{"compound": "amorphous InGaZnO4", "system": "O atom (bonded to 1 In and 2 Ga; 3.51 Å from the defect) at interstitial H (charge -1; as a hydroxyl; nearest metals Ga at 2.6 Å, Zn at 2.6 Å, Zn at 2.8 Å, In at 2.9 Å and In at 3.1 Å)", "method": "LAK on r2SCAN geometries", "remark": "such values missed their lab check; a learned potential made the glass; metals trap two of the electrons, and in HSE06 such forms are almost never as stable as charge +1", "¹⁷O quadrupole coupling C_Q (eQV_zz/h) [MHz]": 4.33}